Simulation summary

At the rev-vdW-DF2 level, the reaction hfac* → CF3C(O)CC(CF3)O* + H* on Ir(100) (hfac: hexafluoroacetylacetonate) (remark: not checked against measurements) shows a ΔE_rxn (species adsorbed separately) of -0.17 eV.